Calculated properties

β-Ga2O3 (C2/m) with Sc on 4.17% of the Ga sites (1.6×10²¹ cm⁻³), periodic array of neutral dopants, site beside 6 O, at the undoped r2SCAN lattice, site symmetry m, no spin-orbit coupling by LAK on r2SCAN geometries (remark: not checked against measurements) → calculated undoped host band gap 3.243 eV, calculated gap between occupied and unoccupied bands of the doped supercell at the sampled k-points 3.401 eV
3C-SiC (F-43m) with Sb on 6.25% of the Si sites (3.0×10²¹ cm⁻³), periodic array of neutral dopants, at the undoped r2SCAN lattice, no spin-orbit coupling by LAK on r2SCAN geometries (remark: not checked against measurements) → calculated undoped host band gap 2.134 eV
tetragonal SnO2 (P42/mnm) with 6.25% of the Sn atoms replaced by As (1.7×10²¹ cm⁻³), non-SOC calculation, ordered array of neutral impurities, host at its undoped r2SCAN lattice constants by DFT (r2SCAN) (remark: not checked against measurements) → calculated undoped host band gap 1.787 eV
Si3Ge (P-4m2) with In on 1.56% of the Ge sites (1.9×10²⁰ cm⁻³), ordered alloy, periodic array of neutral dopants, at the undoped r2SCAN lattice, no spin-orbit coupling by LAK on r2SCAN geometries (remark: not checked against measurements) → calculated undoped host band gap 0.929 eV